Simulation summary

OBO(ads) → BO(ads) + O(ads) on the Ru(10-15) surface was studied in harmonic transition-state theory on optB88-vdW//rev-vdW-DF2 (remark: the same calculation in rev-vdW-DF2 missed its lab check on barriers), where its log10 of the forward rate constant in s⁻¹ (200 °C) equals 1.2, its log10 of the forward rate constant in s⁻¹ (300 °C) equals 3.3, its log10 of the forward rate constant in s⁻¹ (400 °C) equals 4.7 and its log10 of the backward rate constant in s⁻¹ (300 °C, per site at unit coverages) equals 1.6.